Formula  Symmetry  Theory  Shear modulus (Hill average) [GPa]  Young's modulus (Hill average) [GPa]  Elastic constant C11 [GPa]  Elastic constant C12 [GPa]  Elastic constant C13 [GPa]  Elastic constant C33 [GPa]
ZrBrCl  P4/nmm  PET-OMat-S (machine-learned potential)  37.79  90.80  99.71  38.55  14.69  120.7
Fe4Co3Ni  P4/mmm  EAM (force field)  61.30  164.4  199.4  158.6  158.4  199.2